Simulation summary

Calculations on As1 N1 Sr3 [No. 62] (at T = 300 K) with r²SCAN+rVV10 yield a lattice heat conductivity of 1.7 W/m-K, a lattice contribution to thermal conductivity in the isotopically pure limit of 1.7 W/m-K, a lattice contribution to the thermal conductivity with 100 nm grains of 1.4 W/m-K, a lattice component of thermal diffusivity of 1.1 mm²/s, a C_V per unit volume of 1.49 MJ/(m³ K) and a mode-heat-capacity-weighted average anharmonic linewidth as a percentage of frequency of 3.6. With r²SCAN, we obtain for MgCd2S3 [Cmc21] (at 300 K) a lattice heat conductivity of 6.7 W/m-K, a lattice contribution to thermal conductivity in the isotopically pure limit of 6.9 W/m-K, a lattice contribution to the thermal conductivity with 100 nm grains of 2.8 W/m-K, a lattice component of thermal diffusivity of 4.3 mm²/s, a C_V per unit volume of 1.55 MJ/(m³ K) and a mode-heat-capacity-weighted average anharmonic linewidth as a percentage of frequency of 1.4. Calculations on Au1 Cu1 Ga2 O4 [No. 187] (at T = 300 K) with r²SCAN yield a lattice heat conductivity of 20 W/m-K, a lattice contribution to thermal conductivity in the isotopically pure limit of 20 W/m-K, a lattice contribution to the thermal conductivity with 100 nm grains of 10 W/m-K, a lattice component of thermal diffusivity of 7.1 mm²/s, a C_V per unit volume of 2.83 MJ/(m³ K) and a mode-heat-capacity-weighted average anharmonic linewidth as a percentage of frequency of 1.5. With r²SCAN+U, we obtain for Ca5 Mn4 O9 [No. 8] (at T = 300 K) a κ_lat (a axis) of 3.4 W/m-K, a phonon thermal conductivity along b of 4.0 W/m-K and a lattice thermal conductivity along the c axis of 2.9 W/m-K. With r²SCAN+rVV10, we obtain for indium(III) selenide [No. 9] (at T = 300 K) a lattice heat conductivity of 2.2 W/m-K, a lattice contribution to thermal conductivity in the isotopically pure limit of 2.2 W/m-K, a lattice contribution to the thermal conductivity with 100 nm grains of 1.5 W/m-K, a lattice component of thermal diffusivity of 1.6 mm²/s, a C_V per unit volume of 1.36 MJ/(m³ K) and a mode-heat-capacity-weighted average anharmonic linewidth as a percentage of frequency of 1.6. As measured, In2Se3 (α) has a thermal conductivity of 1.05 W/(m K) (300 K). With r²SCAN, we obtain for La2MoSiO8 [P21/c] (at 300 K) a κ_lat (a axis) of 1.6 W/m-K, a phonon thermal conductivity along b of 1.5 W/m-K and a lattice thermal conductivity along the c axis of 1.8 W/m-K. With r²SCAN+rVV10, we obtain for Ga7 Te10 [No. 155] (at T = 600 K) a κ_lat (a axis) of 0.54 W/m-K, a phonon thermal conductivity along b of 0.54 W/m-K and a lattice thermal conductivity along the c axis of 0.77 W/m-K. With r²SCAN, we obtain for Cd1 O6 Sr2 W1 [No. 14] (at T = 300 K) a κ_lat (a axis) of 2.7 W/m-K, a phonon thermal conductivity along b of 2.5 W/m-K and a lattice thermal conductivity along the c axis of 2.8 W/m-K. Calculations on Ir1 O6 Pd1 Sr2 [No. 12] (at T = 300 K) with r²SCAN yield a κ_lat (a axis) of 4.8 W/m-K, a phonon thermal conductivity along b of 6.0 W/m-K and a lattice thermal conductivity along the c axis of 8.0 W/m-K. Calculations on La1 N4 P1 Zn2 [No. 121] (at T = 600 K) with r²SCAN yield a κ_lat (a axis) of 4.5 W/m-K, a phonon thermal conductivity along b of 4.5 W/m-K and a lattice thermal conductivity along the c axis of 3.2 W/m-K. With r²SCAN+U, we obtain for Ca1 F5 Fe1 [No. 14] (at T = 300 K) a lattice heat conductivity of 1.8 W/m-K, a lattice contribution to thermal conductivity in the isotopically pure limit of 1.8 W/m-K, a lattice contribution to the thermal conductivity with 100 nm grains of 1.7 W/m-K, a lattice component of thermal diffusivity of 0.74 mm²/s, a C_V per unit volume of 2.48 MJ/(m³ K) and a mode-heat-capacity-weighted average anharmonic linewidth as a percentage of frequency of 6.1. With r²SCAN, we obtain for B1 La1 N2 [No. 2] (at T = 600 K) a lattice heat conductivity of 2.2 W/m-K, a lattice contribution to thermal conductivity in the isotopically pure limit of 2.2 W/m-K, a lattice contribution to the thermal conductivity with 100 nm grains of 1.8 W/m-K, a lattice component of thermal diffusivity of 0.79 mm²/s, a C_V per unit volume of 2.76 MJ/(m³ K) and a mode-heat-capacity-weighted average anharmonic linewidth as a percentage of frequency of 2.7. With r²SCAN, we obtain for Al1 Ga1 O6 Te1 [No. 102] (at T = 600 K) a lattice heat conductivity of 10 W/m-K, a lattice contribution to thermal conductivity in the isotopically pure limit of 10 W/m-K, a lattice contribution to the thermal conductivity with 100 nm grains of 7.1 W/m-K, a lattice component of thermal diffusivity of 2.7 mm²/s, a C_V per unit volume of 3.72 MJ/(m³ K) and a mode-heat-capacity-weighted average anharmonic linewidth as a percentage of frequency of 2.0. With r²SCAN, we obtain for Y3WO6(BO3) [P63] (at 300 K) a κ_lat (a axis) of 2.1 W/m-K, a phonon thermal conductivity along b of 2.1 W/m-K and a lattice thermal conductivity along the c axis of 3.2 W/m-K. Calculations on Al1 In1 O3 [No. 194] (at T = 600 K) with r²SCAN yield a lattice heat conductivity of 13 W/m-K, a lattice contribution to thermal conductivity in the isotopically pure limit of 13 W/m-K, a lattice contribution to the thermal conductivity with 100 nm grains of 8.5 W/m-K, a lattice component of thermal diffusivity of 3.6 mm²/s, a C_V per unit volume of 3.48 MJ/(m³ K) and a mode-heat-capacity-weighted average anharmonic linewidth as a percentage of frequency of 2.4. Calculations on Ag1 Ba1 Se1 Te2 Y1 [No. 63] (at T = 300 K) with r²SCAN+rVV10 yield a κ_lat (a axis) of 2.3 W/m-K, a phonon thermal conductivity along b of 1.4 W/m-K and a lattice thermal conductivity along the c axis of 1.7 W/m-K. With r²SCAN, we obtain for Ca3 Ir1 N3 [No. 63] (at T = 600 K) a lattice heat conductivity of 2.9 W/m-K, a lattice contribution to thermal conductivity in the isotopically pure limit of 2.9 W/m-K, a lattice contribution to the thermal conductivity with 100 nm grains of 2.2 W/m-K, a lattice component of thermal diffusivity of 1.1 mm²/s, a C_V per unit volume of 2.53 MJ/(m³ K) and a mode-heat-capacity-weighted average anharmonic linewidth as a percentage of frequency of 3.8. With r²SCAN, we obtain for Al2 O4 Sn1 [No. 40] (at T = 300 K) a lattice heat conductivity of 5.4 W/m-K, a lattice contribution to thermal conductivity in the isotopically pure limit of 5.4 W/m-K, a lattice contribution to the thermal conductivity with 100 nm grains of 3.7 W/m-K, a lattice component of thermal diffusivity of 2.6 mm²/s, a C_V per unit volume of 2.07 MJ/(m³ K) and a mode-heat-capacity-weighted average anharmonic linewidth as a percentage of frequency of 1.6. Calculations on RbLuSe2 [R-3m] (at 600 K) with r²SCAN+rVV10 yield a lattice heat conductivity of 1.6 W/m-K, a lattice contribution to thermal conductivity in the isotopically pure limit of 1.6 W/m-K, a lattice contribution to the thermal conductivity with 100 nm grains of 1.4 W/m-K, a lattice component of thermal diffusivity of 1.2 mm²/s, a C_V per unit volume of 1.42 MJ/(m³ K) and a mode-heat-capacity-weighted average anharmonic linewidth as a percentage of frequency of 2.8. Calculations on spinel CuFeCr₄S₈ (at T = 600 K) with r²SCAN yield a lattice heat conductivity of 6.4 W/m-K, a lattice contribution to thermal conductivity in the isotopically pure limit of 6.4 W/m-K, a lattice contribution to the thermal conductivity with 100 nm grains of 3.8 W/m-K, a lattice component of thermal diffusivity of 2.8 mm²/s, a C_V per unit volume of 2.31 MJ/(m³ K) and a mode-heat-capacity-weighted average anharmonic linewidth as a percentage of frequency of 1.7. With r²SCAN, we obtain for Na4TlIn3O8 [R-3m] (at 300 K) a κ_lat (a axis) of 7.1 W/m-K, a phonon thermal conductivity along b of 7.1 W/m-K and a lattice thermal conductivity along the c axis of 3.7 W/m-K. Calculations on Cu3Mg2SbO6 [R-3c] (at 300 K) with r²SCAN yield a κ_lat (a axis) of 14 W/m-K, a phonon thermal conductivity along b of 14 W/m-K and a lattice thermal conductivity along the c axis of 17 W/m-K. With r²SCAN+rVV10, we obtain for Na8 Sb4 Sn1 [No. 227] (at T = 300 K) a lattice heat conductivity of 0.95 W/m-K, a lattice contribution to thermal conductivity in the isotopically pure limit of 0.95 W/m-K, a lattice contribution to the thermal conductivity with 100 nm grains of 0.72 W/m-K, a lattice component of thermal diffusivity of 0.73 mm²/s, a C_V per unit volume of 1.31 MJ/(m³ K) and a mode-heat-capacity-weighted average anharmonic linewidth as a percentage of frequency of 3.5. Calculations on Cu3 Se1 Te3 V1 [No. 160] (at T = 600 K) with r²SCAN yield a lattice heat conductivity of 2.7 W/m-K, a lattice contribution to thermal conductivity in the isotopically pure limit of 2.8 W/m-K, a lattice contribution to the thermal conductivity with 100 nm grains of 1.8 W/m-K, a lattice component of thermal diffusivity of 1.7 mm²/s, a C_V per unit volume of 1.65 MJ/(m³ K) and a mode-heat-capacity-weighted average anharmonic linewidth as a percentage of frequency of 3.8.